1. Fe2Pd9Bi (space group I4/mmm, no. 139): DFT-PBEsol (remark: not the ground state) density of states within about 0.4 eV of the Fermi level 0.907 states/eV per atom, spin polarisation near the Fermi level -46.44 %, largest spin moment on one atom 3.393 μB
2. BS (boron monosulfide) (space group P63mc, no. 186): r2SCAN+rVV10 calculated band gap 0.0 eV [expt.: BS (rhombohedral (r-BS), R-3m): optical gap = 3.1 eV (powder, absorption onset at 400 nm, p-type, UV-vis absorption)]
3. Mg5TeSe4 (space group Immm), +2% biaxial strain in the (100) plane: DFT-HSE06 lattice constant a 3.882 Å, lattice constant b 5.678 Å, lattice constant c 20.05 Å, density 4.248 g/cm³, mean distance to the nearest neighbour 2.735 Å, shortest distance from Se to its first shell of neighbours 2.701 Å
4. VMo4Sn (space group Cmmm, no. 65): optB88-vdW density of states within about 0.2 eV of the Fermi level 1.019 states/eV per atom
5. VSn2S4Se2 (space group Cm, no. 8), spins ferromagnetic: r2SCAN+D3(BJ) formation energy -0.6 eV/atom
6. RbCaLuF6 (space group P-6, no. 174): DFT-r2SCAN shear modulus (Hill average) 37.34 GPa, Young's modulus (Hill average) 97.06 GPa, Poisson's ratio (Hill average) 0.300, longitudinal speed of sound in a polycrystal 4.811 km/s, transverse speed of sound in a polycrystal 2.573 km/s
7. ordered Sn0.2Ge0.2Si0.6 (space group Imm2, no. 44): DFT-PBEsol volume 23 Å³/atom
8. Pb3CdTe4 (space group R-3m, no. 166), -1.2% biaxial strain in the (0001) plane: DFT-HSE06 lattice constant a 4.478 Å, lattice constant c 44.86 Å, density 7.960 g/cm³, mean distance to the nearest neighbour 3.165 Å, shortest distance from Pb to its first shell of neighbours 3.224 Å, longest distance from Pb to its first shell of neighbours 3.248 Å
9. NiTiSb2O8 (space group Cmmm, no. 65): DFT-r2SCAN magnetic moment 0.2 μB/atom
10. MgTiBr6 (space group R-3, no. 148): GW (G₀W₀@PBE) calculated smallest direct gap 2.994 eV
11. Zr8CuNiGa2 (space group P422): AM05 (remark: doubtful: it includes the strain energy of another functional's geometry) formation energy -0.3 eV/atom
12. LaAgTiO4 (space group P4/nmm, no. 129), at 6 GPa: DFT-HSE06 change in volume -4.172 %